Simulation summary

Q: What does rev-vdW-DF2 give for the band of the scissor of NH2 bonded to Si (2 modes per cell) at the reacting site before the step N-H* + SiH3(NiPr2) → N-SiH3* + HNiPr2 on β-Si$_3$N$_4$(0001) with NH$_2$ and NH coverages of 6.0 and 6.0 nm⁻² (cell area 1.5 nm²) (remark: not checked against measurements)?
A: The infrared intensity per cell for polarization perpendicular to the surface is 57 km/mol.

Q: What does PBEsol give for the band of the Ge-H stretch of GeH2 bonded to two Si (the lower in wavenumber of 2 such; one mode per cell) at the reacting site before the step Cl* + H* → HCl(g) (with both atoms from the first of two neighbouring top atoms that aren't dimerised (SiH-Cl and GeH-H); each site atom also has an outer H) on Si(001)-2×1 with adsorbed H on all spectator sites (cell area 2.4 nm²) (remark: not checked against measurements; rough, from few k-points)?
A: The IR band intensity per simulation cell (sum over both field directions parallel to the surface) is 230 km/mol.

Task: estimate the r2SCAN+rVV10 result for the band of the rock of CH3 bonded to N (mixed with the antisymmetric N-C stretch of CH3 bonded to N; the 4th highest in wavenumber of 6 such; one mode per cell) at the reacting site after the step O-H* + SiMe2(NMe2)2 → O-SiMe(NMe2)2* + CH4 on amorphous SiO2 with 4.1 OH per nm² (1.5 nm² cell) (remark: not checked against measurements; one small patch, and a learned potential made the glass; the product may have lower forms).
Answer: infrared intensity per cell for polarization perpendicular to the surface 1.1 km/mol

Task: estimate the r2SCAN+rVV10 result for the band of the bend of OH bonded to three Al (the higher in wavenumber of 2 such; 5 modes per cell) on hydroxylated alpha-Al$_2$O$_3$ (1$\bar{1}$02) carrying 4.1 × 10¹⁴ terminal and 4.1 × 10¹⁴ bridging OH per cm² (cell area 1.2 nm²) (remark: not checked against measurements).
Answer: infrared intensity per cell for polarization perpendicular to the surface 3.0 km/mol

Task: estimate the r2SCAN+rVV10 result for the band of the O-H stretch of hydrogen-bonded OH bonded to two Hf (the higher in wavenumber of 2 such; one mode per cell) on amorphous HfO$_2$ surface model (OH coverage = 6.7 nm⁻²) (cell area 1.2 nm²) (remark: not checked against measurements; one small patch, and a learned potential made the glass).
Answer: infrared intensity per cell for polarization perpendicular to the surface 10 km/mol